Ba6O8Th (space group Fm-3m) | r²SCAN, of the electrons alone, at long wavelengths | refractive index (RI): 1.890 | birefringence magnitude: 0.000
CN3Ti4 (space group Pm-3m) | DFT (r2SCAN) | total magnetic moment per atom: 0.00 μB per atom
BaSe4Y2 (space group Pnma) | hybrid DFT (HSE06) | calculated lowest direct bandgap: 2.16 eV
Dy3SnSe2 (space group Immm) | r²SCAN+rVV10 (remark: 4f moments left out) | total magnetic moment per atom: 0.00 μB per atom
BaO4Sn3 (space group P-62c) | r²SCANh | static relative permittivity: 12.2
orthorhombic CrVO4 (space group Cmcm), (010) surface | DFT (r2SCAN) | E_surf: 1.09 J/m²
TbMn6Ge6 (space group P6/mmm) | DFT (r2SCAN) (remark: 4f levels left out) | calculated Eg: 0.00 eV
Hf2Sb3Te (space group Pnnm), (010) face | r²SCAN+rVV10 | E_surf: 0.83 J/m²
Zn3In2Te6 (space group R3) | r²SCAN+rVV10 | a-axis lattice thermal conductivity at 300 K (r2SCAN, phonon BTE): 3.39 W/m·K | r2SCAN lattice thermal conductivity κL in the b direction at 300 K from the phonon Boltzmann equation: 3.39 W/m·K | c-axis lattice thermal conductivity at 300 K from the Boltzmann transport equation with r2SCAN: 3.19 W/m·K | MFP below which phonons contribute 50% of κ_lat at 300 K (r²SCAN, BTE): 97.3 nm | isotopically pure average lattice thermal conductivity at 300 K (r2SCAN, BTE): 3.36 W/m·K | four-phonon contribution to the total scattering rate of heat-carrying phonons at 300 K (BTE, r2SCAN): 10.2 %
lanthanum orthoferrite (LaFeO3), j: 1.3, double counting: following, bands: pbesol, kelvin: 600, wavelength: 633 | PBEsol+DMFT at 600 K with J = 1.3 eV and no U on the anions | paramagnetic gap from the DMFT optics calculation: 2.8 eV | R(633 nm) from DMFT: 14 % | optical absorption coefficient α at λ = 633 nm (DMFT): 0.0 per μm | threshold energy hν for an absorption coefficient of 5 per μm (insulator, DMFT): 4.4 eV | solar absorptance αs of the 200 nm insulating film (DMFT): 1 %
ScHfSb (space group I4/mmm) | DFT (r2SCAN) | E_form: -0.74 eV/atom
FeCo5Ga2 (space group I4/mmm) | r²SCAN, with independent particles | imaginary part of the film's refractive index at 365 nm: 2.47 | index of refraction of the film at 365 nm: 2.03
Al2S5Sn2 (space group Pna21) | DFT (r2SCAN) | shear modulus of elasticity: 17 GPa | Young's modulus of elasticity: 41 GPa
FeSn2 (space group I4/mcm) | DFT (r2SCAN) | mean imaginary relative permittivity ε″ due to interband transitions in the 800–2500 nm range: 44.8 | average 700–1350 nm optical absorption per particle volume for a small spherical nanoparticle in water: 2.7 μm² per μm³ | average 400–700 nm optical absorption per particle volume for a small spherical nanoparticle in water: 7.3 μm² per μm³
RhZn6 (space group C2/c), (010) surface | r²SCAN+rVV10 | E_surf: 1.30 J/m²
CdInSbTe (space group Pca21), temperature: 600, bands: hse06, carriers: holes, doping: 19 | perturbation theory (r²SCAN) | optical dielectric constant (AMSET input): 10.0
bilayer manganite Mn2NdO7Sr2 | DFT (r2SCAN) | mass per unit volume: 6.10 g/cm3 | E_hull (compound itself excluded from the hull): -1 meV/atom | density of states at the Fermi level: 0.08 per eV per atom
La2Tc2U (space group C2/c) | r²SCAN+rVV10 | mass per unit volume: 9.64 g/cm3 | cohesive energy: 5.66 eV/atom | density of states at the Fermi level: 0.98 per eV per atom
SiTe (space group Cmc21) | Boltzmann equation in r²SCAN+D4 | ratio of coherence conductivity κc to total lattice thermal conductivity κL at 300 K (BTE with the r2SCAN functional): 0.24 % | average lattice thermal conductivity at 300 K (r2SCAN+rVV10): 9.7 W/m·K | mean relative phonon linewidth at 300 K (BTE, r2SCAN): 0.79 % | 300 K lattice thermal conductivity (LTC) in the lowest-κ direction from r2SCAN Boltzmann transport calculations: 1.34 W/m·K | lattice thermal conductivity anisotropy ratio κ_max/κ_min at 300 K (BTE, r2SCAN): 10.59
HfIr2 (space group Cmmm), spin-orbit: if heavy | the Boltzmann equation for a metal (r²SCAN, scaled by Ziman's formula, with PBEsol's spin-orbit correction) | phonon contribution to the electrical resistivity at 77 K (Ziman formula): 3.10 μΩ cm
Pt5ZnP (space group P4/mmm) | DFT (r2SCAN) | current spin polarization (I_maj − I_min)/(I_maj + I_min): 0.00 % | lowest plasma frequency ωp along any direction: 4.24 eV | largest principal plasma frequency: 4.35 eV | ρ0λ: 15.0 10⁻¹⁶ Ω m² | ρλ along the best axis: 14.8 10⁻¹⁶ Ω m² | ρ × λ (worst-case axis): 15.3 10⁻¹⁶ Ω m²
Ag2BeGeSe4 (space group I-4) | strained cells' stresses (r²SCAN) | longitudinal (P-wave) modulus fed into AMSET: 84 GPa
Sb3Se6Si (space group R3), (11-23) face | r²SCAN+rVV10 | E_surf: 0.18 J/m²
NiRh2Zn3 (space group P-3m1) | DFT (r2SCAN) | shear modulus of elasticity: 74 GPa | Young's modulus of elasticity: 197 GPa
AgS2Yb (space group I41/amd) | hybrid DFT (HSE06) | calculated Eg: 0.00 eV
CuK2Sb (space group Cmcm) | DFT (r2SCAN) | E_form: -0.41 eV/atom
gamma′-tetracobalt nitride | r²SCAN+DMFT at 600 K with a fixed double counting, paramagnetic, with an assumed rate for phonons | ρ_DMFT(600 K): 60 μΩ cm | S (DMFT, 600 K): -6.4 μV/K
α-Bi2O3 (space group P21/c) | DFT (r2SCAN) | shear modulus of elasticity: 30 GPa | Young's modulus of elasticity: 77 GPa [lab value: Bi2O3 (β (tetragonal)): Young's modulus = 90 GPa (490 nm film on fused quartz, (021) oriented, nanoindentation)]
F6MnPd (space group R-3) | DFT (r2SCAN) (remark: the magnetic order is undecided) | total magnetic moment per atom: 0.12 μB per atom
CCl2Ho2 (space group R-3m) | the Bethe-Salpeter equation for an X-ray absorption spectrum (on r²SCAN's bands) | Cl K-edge XANES first-peak cross section (BSE): 0.17 Mb
Bi3ScSe6 (space group P21/m) | r²SCAN+rVV10 | volume per atom: 27.4 A^3/atom
AlRe4Ti5 (space group P4/m) | DFT (r2SCAN) | total magnetic moment per atom: 0.00 μB per atom